Simulation summary

r2SCAN gives ordered TiNb0.5Ta0.5Al4 (Cm, no. 8) a density of states N(E) averaged over approximately E_F ± 0.4 eV of 0.396 states/eV per atom. PBE predicts that the Ni1 Ru1 (101) surface (P4/mmm, no. 123) (film 4.2 angstroms in thickness) has a density of states N(E) averaged over approximately E_F ± 0.2 eV of 1.425 states/eV per atom. PBE predicts that a slab cut parallel to the (001) plane of TeO2 (tellurium dioxide) (~9 Å thick, outermost Te replaced by Si) has an EA of 3.85 eV. PBE predicts that neutral V_Rb in La1 Rb1 S2 (R-3m, no. 166) (referenced to the elemental phases, 28 atoms per supercell, biaxial ε_∥ = -2% in (0001)) has a defect formation energy of 3.36 eV. r²SCAN+D3(BJ) predicts that Hf3TiS8 (P2/m) has an orientationally averaged effective hole mass (harmonic average) of 0.708 m₀. PBE predicts that ordered Sc0.5In0.5N (R-3m, no. 166) has an orientationally averaged effective hole mass (harmonic average) of 0.420 m₀, an arithmetic mean of the Voigt and Reuss shear moduli of 101.1 GPa, a polycrystalline Young's modulus (Hill) of 255.7 GPa, an elastic stiffness c11 of 359.1 GPa and an elastic stiffness c12 of 104.9 GPa. PBE+D3(BJ) gives the ordered Ge0.75Sn0.25 (10-10) surface (P-3m1, no. 164) (H-capped slab of thickness 3.6 Å) an EA of 3.69 eV. PBEsol gives Ta2VC3 (I4/mmm) an atomic volume of 10.4 Å3/atom. In experiments on CdSe (wurtzite, P63mc), the electron affinity is 4.95 eV (300 K). LDA gives the wurtzite cadmium selenide (10-10) surface (P63mc, no. 186) (film 11.1 angstroms in thickness) an EA of 4.75 eV. r2SCAN gives Mo substituting for W (site 2 of 2) in WSiC2 (P3m1) (1 in 8) (remark: doubtful: the cells may differ in a second way, such as a distortion that only some of them made, so their differences needn't come from the stated change) a density of states N(E) averaged over approximately E_F ± 0.4 eV of 0.339 states/eV per atom. BLYP gives the (11-20) surface of Li2BiNbO6 (R-3) (7.9 Å film) an EA of 5.93 eV. HSE06@PBE predicts that a sheet of Ga3Te2Se (remark: doubtful) has an EA of 3.40 eV.